aqueous cleavage of the Si-Si bond of SiH-Si at a corner of a ten-atom cage cut from silicon and capped with H, as on a (111) face (a cluster model of silicon) by F⁻ with NH4⁺, adduct-free direct pathway, 1 M etchant as a preformed complex, 3 added explicit waters by PBE0-D3(BJ)/SMD//B3LYP-D4 (remark: this method missed its lab check; the change with temperature is unreliable; rough, as its top isn't a saddle; B3LYP-D4 and ωB97M-V disagree, so the saddle may be misplaced) => log10 of the Eyring rate constant per bond (s⁻¹) at 80 °C and 1 M preassociated etchant -6.7
Ge-Ge bond cleavage in Ge(GeH3)3-GeH3 (a cluster model of germanium) by NH2O⁻ in aqueous solution, direct mechanism with no adduct intermediate, 3 additional explicit waters, etchant concentration 1 mol/L by PBE0-D3(BJ)/SMD//B3LYP-D4 (remark: this method missed its lab check; the change with temperature is unreliable; ωB97M-V's barriers for Ge and SiGe are far above those from measured etch rates) => log10 of the per-bond transition state theory rate in s⁻¹ at 80 °C in 1 M etchant -8.5
cleavage of the Ti–O bond of the titanium silicate cluster model TiF3-OSi(OH)3 by OH⁻ in water, 3 additional explicit water molecules, 1 M etchant, hydrolysis by r2SCAN-D4/SMD//B3LYP-D4 (remark: this method missed its lab check; the change with temperature is unreliable; the metal has fewer neighbors than in many solids, so may react far more easily than its film; the metal may hold too few waters; ωB97M-V's barriers on metals are below measured ones; forms with a further bridge, which can be much lower, were left out) => log10 of the per-bond transition state theory rate in s⁻¹ at 80 °C in 1 M etchant 8.3
aqueous cleavage of the Si-O bond of Si(OH)F2-OH by HF2⁻ with NH4⁺, 1 M pre-complexed etchant, +3 explicit H2O, associative route by PBE0-D3(BJ)/SMD//B3LYP-D4 (remark: this method missed its lab check; the change with temperature is unreliable) => log10 of the Eyring rate constant per bond (s⁻¹) at 80 °C and 1 M preassociated etchant 6.7
aqueous-phase oxidation of the Ge-Ge bond of GeH(OH)2-GeH3 (Ge cluster model) by H2O2 + HF, stepwise oxidation mechanism, with 3 additional explicit waters, etchant as a preformed complex at 1 M by ωB97M-V/C-PCM//B3LYP-D4 (remark: this method missed its lab check; the change with temperature is unreliable; ωB97M-V's barriers for Ge and SiGe are far above those from measured etch rates) => log10 of the Eyring rate constant per bond (s⁻¹) at 80 °C and 1 M preassociated etchant -6.1
aqueous oxidation of the Ge-Ge bond of Ge(OGeH3)(GeH3)2-GeH3 (a cluster model of germanium under its native oxide) by peracetic acid, microsolvated by 3 additional H2O, c(etchant) = 1 mol/L, oxidation in multiple steps by PBE0-D3(BJ)/SMD//B3LYP-D4 (remark: this method missed its lab check; the change with temperature is unreliable; ωB97M-V's barriers for Ge and SiGe are far above those from measured etch rates) => log10 of the per-bond transition state theory rate in s⁻¹ at 80 °C in 1 M etchant -2.5
Ge(OH)F2-GeH3 + HO2⁻ reaction (aqueous Ge-Ge oxidation, cluster model of Ge), microsolvated by 3 additional H2O, c(etchant) = 1 mol/L, oxidation in multiple steps by LC-ωPBE-D3(BJ)/SMD//B3LYP-D4 (remark: this method missed its lab check; the change with temperature is unreliable; B3LYP-D4 and ωB97M-V disagree, so the saddle may be misplaced; ωB97M-V's barriers for Ge and SiGe are far above those from measured etch rates) => log10 of the per-bond transition state theory rate in s⁻¹ at 80 °C in 1 M etchant -6.3
Si-O scission by HF with H3PO4 (aqueous, SiO2 modeled as the cluster Si(OSiH3)3-OSiH3), 1 M pre-complexed etchant, +3 explicit H2O, associative route by ωB97M-V/C-PCM//B3LYP-D4 (remark: this method missed its lab check; the change with temperature is unreliable) => log10 of the Eyring rate constant per bond (s⁻¹) at 80 °C and 1 M preassociated etchant -1.5, log10 of the Eyring rate constant per bond (s⁻¹) at 160 °C and 1 M preassociated etchant -1.1